{"compound": "NiSi2", "space_group": "#225", "system": "vacancy-mediated Sn diffusion, on the Si sublattice, in a pair with one Si vacancy", "method": "RPBE on r2SCAN geometries", "remark": "not checked against measurements; an upper bound; activation energies built on it missed their lab check", "migration barrier in all three dimensions [eV]": 1.30, "peak energy of the highest impurity–vacancy exchange step, measured from the most strongly bound impurity–vacancy pair [eV]": 0.61}
{"compound": "ScAl", "space_group": "#221", "system": "vacancy-mediated Ta diffusion, on the Sc sublattice, in a pair with one Sc vacancy", "method": "PBEsol on r2SCAN geometries", "remark": "not checked against measurements; activation energies built on it missed their lab check", "migration barrier in all three dimensions [eV]": 1.82, "peak energy of the highest impurity–vacancy exchange step, measured from the most strongly bound impurity–vacancy pair [eV]": 1.82}
{"compound": "ZrSi2", "space_group": "Cmcm", "system": "Cu migration by the vacancy mechanism, on Si's site, paired with a vacancy of Si, axes c < a < b", "method": "RPBE on r2SCAN geometries", "remark": "not checked against measurements; activation energies built on it missed their lab check", "migration energy along [001] [eV]": 1.06, "upper bound on the migration barrier within the (010) plane [eV]": 1.12, "upper bound on the barrier to 3D long-range migration, E_m [eV]": 1.76, "peak energy of the highest impurity–vacancy exchange step, measured from the most strongly bound impurity–vacancy pair [eV]": 1.06}
{"compound": "diffusion of the interstitial C along the coincidence interface of RuAl(110) with Ti-terminated TiN(111)", "system": "matched at 13:21 surface cells, rotated by 11.3°, TiN strained by 1.7% and -1.2%", "method": "DFT (r2SCAN)", "remark": "this method missed its lab check; an idealized interface", "migration barrier along [001] [eV]": 2.47, "migration barrier along [1-10] [eV]": 2.47, "minimum migration barrier over directions, relative to the bulk value [eV]": 0.76, "migration barrier in the easiest direction minus the bulk's, plus the segregation energy [eV]": -0.97}
{"compound": "Pd2Si", "space_group": "#189", "system": "vacancy-mediated Be diffusion, on the Pd sublattice, in a pair with one Pd vacancy", "method": "RPBE on r2SCAN geometries", "remark": "not checked against measurements; the whole cell distorts, so it may depend on the cell's size; activation energies built on it missed their lab check", "migration energy in the (001) plane [eV]": 0.79, "upper bound on the barrier to 3D long-range migration, E_m [eV]": 0.93, "peak energy of the highest impurity–vacancy exchange step, measured from the most strongly bound impurity–vacancy pair [eV]": 0.41}
{"compound": "diffusion of the pair of substitutional Cl and a vacancy on Si sites along the coincidence interface of tetragonal MoSi2(110) with Ti-terminated TiN(111)", "system": "periodic interface cell with 4:9 surface cells, 0.1° between the lattices, TiN strain 0.9% × 0.6%", "method": "DFT (r2SCAN)", "remark": "this method missed its lab check; an idealized interface", "migration barrier along [-111] [eV]": 3.88, "in-plane hopping barrier perpendicular to [-111] [eV]": 3.88, "minimum migration barrier over directions, relative to the bulk value [eV]": 2.36, "migration barrier in the easiest direction minus the bulk's, plus the segregation energy [eV]": -0.13}
{"compound": "W2N", "space_group": "I41/amd", "system": "Ni migration by the interstitial mechanism", "method": "RPBE on r2SCAN geometries", "remark": "not checked against measurements; the host's order may not be its lowest; a lower, disordered structure isn't counted", "migration barrier in all three dimensions [eV]": 2.32, "dissolution energy of Ni at the rate-limiting saddle point (reference: bulk nickel) [eV]": 5.21}
{"compound": "Re", "space_group": "P63/mmc", "system": "Be migration by the vacancy mechanism, on Re's site, paired with a vacancy of Re", "method": "DFT (r2SCAN)", "remark": "not checked against measurements", "migration barrier in all three dimensions [eV]": 1.52, "peak energy of the highest impurity–vacancy exchange step, measured from the most strongly bound impurity–vacancy pair [eV]": 1.24, "solute–vacancy binding enthalpy at 0 K (positive when the pair is bound) [eV]": 0.13}
{"compound": "diffusion of the pair of substitutional Sb and a vacancy on Si sites along the (011) twin boundary in MnP-type NiSi", "method": "DFT (PBEsol)", "remark": "not checked against measurements", "migration barrier along [100] [eV]": 1.65, "migration barrier along [01-1] [eV]": 1.65, "minimum migration barrier over directions, relative to the bulk value [eV]": 0.08, "migration barrier in the easiest direction minus the bulk's, plus the segregation energy [eV]": -0.18}
{"compound": "Ta2C", "space_group": "P-3m1", "system": "Be migration by the vacancy mechanism, on Ta's site, paired with a vacancy of Ta", "method": "PBEsol on r2SCAN geometries", "remark": "not checked against measurements; activation energies built on it missed their lab check", "migration energy in the (001) plane [eV]": 3.38, "upper bound on the barrier to 3D long-range migration, E_m [eV]": 5.10, "peak energy of the highest impurity–vacancy exchange step, measured from the most strongly bound impurity–vacancy pair [eV]": 1.54}
{"compound": "diffusion of the pair of substitutional P and a vacancy on Al sites along the coincidence interface of Al3Sc(111) with Ta-terminated WC-type TaN(0001)", "system": "periodic interface cell with 1:4 surface cells, 0° between the lattices, TaN strain -1.6% × -1.6%", "method": "RPBE", "remark": "the same calculation in r2SCAN missed its lab check; an idealized interface", "migration barrier along [10-1] [eV]": 1.02, "migration barrier along [-12-1] [eV]": 1.02, "minimum migration barrier over directions, relative to the bulk value [eV]": -0.07, "migration barrier in the easiest direction minus the bulk's, plus the segregation energy [eV]": -0.15}
{"compound": "Nb4N3", "space_group": "#139", "system": "diffusion of interstitial Re", "method": "optB86b-vdW on r2SCAN geometries", "remark": "not checked against measurements; a lower path may be missing", "migration energy in the (001) plane [eV]": 2.59, "migration barrier in all three dimensions [eV]": 3.02, "dissolution energy of Re at the rate-limiting saddle point (reference: bulk rhenium) [eV]": 9.68}
{"compound": "zinc blende GaAs", "system": "diffusion of interstitial Mn, path: the lowest for long-range travel, charge +1", "method": "hybrid DFT (HSE06)", "activation energy for migration [eV]": 0.31}
{"compound": "N interstitial transport along the (131) twin in C54-structured TiSi2", "system": "conventional cell with a the shortest and c the longest edge", "method": "RPBE", "remark": "not checked against measurements", "migration barrier along [10-1] [eV]": 1.56, "in-plane hopping barrier perpendicular to [10-1] [eV]": 1.83, "minimum migration barrier over directions, relative to the bulk value [eV]": 0.74, "migration barrier in the easiest direction minus the bulk's, plus the segregation energy [eV]": -0.23}
{"compound": "transport of a substitutional S atom with an accompanying vacancy on the Al sublattice along the Σ3 (111)[1-10] symmetric tilt grain boundary of CsCl-prototype RhAl", "method": "DFT (r2SCAN)", "remark": "not checked against measurements", "migration barrier along [1-10] [eV]": 1.47, "migration barrier along [11-2] [eV]": 1.47, "minimum migration barrier over directions, relative to the bulk value [eV]": -0.64, "migration barrier in the easiest direction minus the bulk's, plus the segregation energy [eV]": -2.61}
{"compound": "TaB2", "space_group": "#191", "system": "vacancy-mediated Y diffusion, on the Ta sublattice, in a pair with one Ta vacancy", "method": "RPBE on r2SCAN geometries", "remark": "not checked against measurements; activation energies built on it missed their lab check", "migration energy in the (001) plane [eV]": 6.01, "upper bound on the barrier to 3D long-range migration, E_m [eV]": 9.73, "peak energy of the highest impurity–vacancy exchange step, measured from the most strongly bound impurity–vacancy pair [eV]": 5.48}
{"compound": "Zr", "space_group": "#194", "system": "diffusion of interstitial Li", "method": "DFT (r2SCAN)", "remark": "not checked against measurements; activation energies built on it missed their lab check", "migration energy along [001] [eV]": 0.19, "migration barrier in all three dimensions [eV]": 0.39}
{"compound": "CoSi2", "space_group": "#225", "system": "vacancy-mediated Pt diffusion, starting from Pt_Si + V_Si, lowest-energy pair with Pt moved to the Co site", "method": "PBEsol on r2SCAN geometries", "remark": "not checked against measurements; a structure wasn't relaxed in its final electronic state; an upper bound; activation energies built on it missed their lab check", "migration barrier in all three dimensions [eV]": 1.91, "peak energy of the highest impurity–vacancy exchange step, measured from the most strongly bound impurity–vacancy pair [eV]": 1.91}
{"compound": "diffusion of the interstitial B along the coincidence interface of C54 TiSi2(001) with Si-terminated 3C-SiC(111)", "system": "lattice-matched with 3:7 surface cells at a relative rotation of 10.7°, SiC lattice strained 1.6% and 1%, lattice parameters ordered a < b < c", "method": "RPBE", "remark": "the same calculation in r2SCAN missed its lab check; an idealized interface", "migration barrier along [110] [eV]": 1.68, "in-plane hopping barrier perpendicular to [110] [eV]": 1.68, "minimum migration barrier over directions, relative to the bulk value [eV]": 0.08, "migration barrier in the easiest direction minus the bulk's, plus the segregation energy [eV]": -0.36}
{"compound": "Nb2N", "space_group": "#162", "system": "vacancy-mediated Li diffusion, on the Nb sublattice, in a pair with one Nb vacancy", "method": "DFT (r2SCAN)", "remark": "not checked against measurements; activation energies built on it missed their lab check", "migration energy in the (001) plane [eV]": 3.16, "upper bound on the barrier to 3D long-range migration, E_m [eV]": 3.65, "peak energy of the highest impurity–vacancy exchange step, measured from the most strongly bound impurity–vacancy pair [eV]": 1.45}
{"compound": "NbSi2", "space_group": "#180", "system": "vacancy-mediated W diffusion, on the Nb sublattice, in a pair with one Nb vacancy", "method": "DFT (r2SCAN)", "remark": "not checked against measurements; activation energies built on it missed their lab check", "migration barrier in all three dimensions [eV]": 5.49, "peak energy of the highest impurity–vacancy exchange step, measured from the most strongly bound impurity–vacancy pair [eV]": 5.49}
{"compound": "diffusion of the interstitial N along the coincidence interface of tetragonal MoSi2(110) with N-terminated wurtzite AlN(000-1)", "system": "periodic interface cell with 4:9 surface cells, 0.1° between the lattices, AlN strain -2.8% × -3.1%", "method": "RPBE", "remark": "the same calculation in r2SCAN missed its lab check; an idealized interface", "migration barrier along [-111] [eV]": 1.26, "in-plane hopping barrier perpendicular to [-111] [eV]": 1.26, "minimum migration barrier over directions, relative to the bulk value [eV]": 0.39, "migration barrier in the easiest direction minus the bulk's, plus the segregation energy [eV]": -3.04}
{"compound": "diffusion of the pair of substitutional Al and a vacancy on Si sites in bulk tetragonal WSi2", "method": "DFT (PBEsol)", "remark": "the same calculation in r2SCAN missed its lab check", "diffusion barrier [eV]": 0.67}
{"compound": "IrSi", "space_group": "#62", "system": "diffusion of interstitial Li, c > a > b", "method": "RPBE on r2SCAN geometries", "remark": "not checked against measurements", "migration energy along [010] [eV]": 1.37, "migration energy in the (100) plane [eV]": 1.50, "migration barrier in all three dimensions [eV]": 2.05, "dissolution energy of Li at the rate-limiting saddle point (reference: bulk lithium) [eV]": 1.87}
{"compound": "HfC", "space_group": "#225", "system": "vacancy-mediated Na diffusion, on the Hf sublattice, in a pair with one Hf vacancy", "method": "DFT (r2SCAN)", "remark": "not checked against measurements; a lower path may be missing; activation energies built on it missed their lab check", "migration barrier in all three dimensions [eV]": 5.19, "peak energy of the highest impurity–vacancy exchange step, measured from the most strongly bound impurity–vacancy pair [eV]": 3.84}
{"compound": "α-quartz GeO2", "system": "diffusion of interstitial Sb, path: the lowest for long-range travel along one line, charge +3", "method": "DFT (r2SCAN)", "remark": "not checked against measurements", "activation energy for migration [eV]": 0.86}
{"compound": "Ti2AlC", "space_group": "P63/mmc", "system": "Sn migration by the vacancy mechanism, on Al's site, paired with a vacancy of Al", "method": "PBEsol on r2SCAN geometries", "remark": "not checked against measurements; activation energies built on it missed their lab check", "migration energy in the (001) plane [eV]": 0.87, "peak energy of the highest impurity–vacancy exchange step, measured from the most strongly bound impurity–vacancy pair [eV]": 0.80}
{"compound": "Cu", "space_group": "#225", "system": "vacancy-mediated Rh diffusion, on the Cu sublattice, in a pair with one Cu vacancy", "method": "RPBE on r2SCAN geometries", "remark": "not checked against measurements", "migration barrier in all three dimensions [eV]": 1.13, "peak energy of the highest impurity–vacancy exchange step, measured from the most strongly bound impurity–vacancy pair [eV]": 1.13, "solute–vacancy binding enthalpy at 0 K (positive when the pair is bound) [eV]": 0.00}
{"compound": "diffusion of the interstitial N along the Σ9 (221)[1-10] symmetric tilt grain boundary in CsCl-type RuAl", "method": "DFT (r2SCAN)", "remark": "not checked against measurements", "migration barrier along [1-10] [eV]": 1.48, "migration barrier along [11-4] [eV]": 2.04, "minimum migration barrier over directions, relative to the bulk value [eV]": -0.50, "migration barrier in the easiest direction minus the bulk's, plus the segregation energy [eV]": -1.14}
{"compound": "Ti5Si3", "space_group": "P63/mcm", "system": "Ga migration by the vacancy mechanism, on Ti's site, paired with a vacancy of Ti", "method": "DFT (r2SCAN)", "remark": "not checked against measurements; an upper bound; activation energies built on it missed their lab check", "migration energy along [001] [eV]": 2.48, "upper bound on the barrier to 3D long-range migration, E_m [eV]": 2.87, "peak energy of the highest impurity–vacancy exchange step, measured from the most strongly bound impurity–vacancy pair [eV]": 0.78}
{"compound": "VN", "space_group": "#187", "system": "vacancy-mediated Fe diffusion, on the N sublattice, in a pair with one N vacancy", "method": "RPBE on r2SCAN geometries", "remark": "not checked against measurements; an upper bound; activation energies built on it missed their lab check", "migration energy in the (001) plane [eV]": 3.18, "upper bound on the barrier to 3D long-range migration, E_m [eV]": 3.98, "peak energy of the highest impurity–vacancy exchange step, measured from the most strongly bound impurity–vacancy pair [eV]": 2.75}
{"compound": "diffusion of the interstitial C along the coincidence interface of Al-terminated θ-CuAl2(001) with N-terminated WC-type TaN(0001)", "system": "periodic interface cell with 3:15 surface cells, 15° between the lattices, TaN strain 0.1% × -3.7%", "method": "RPBE", "remark": "the same calculation in r2SCAN missed its lab check; an idealized interface; metastable, as the host can rebuild around the defect", "migration barrier along [010] [eV]": 1.22, "migration barrier along [-100] [eV]": 1.22, "minimum migration barrier over directions, relative to the bulk value [eV]": 0.45, "migration barrier in the easiest direction minus the bulk's, plus the segregation energy [eV]": -0.02}